LC-ωPBE-D3(BJ)/SMD//B3LYP-D4 predicts that silicon–carbon bond cleavage by HF under aqueous conditions for SiC or SiCO modeled as the cluster Si(CH₂SiH₃)₂F-CH₂SiH₃ (3 additional explicit water molecules, 1 M etchant, associative mechanism) (remark: this method missed its lab check; in ωB97M-V/SMD it lies below a neighboring minimum, so is no barrier from that side) has a Gibbs free energy of the first transition state (Si-F bond formation and 2 H transfers) relative to the separated reactants at 25 °C of 62.7 kJ mol⁻¹.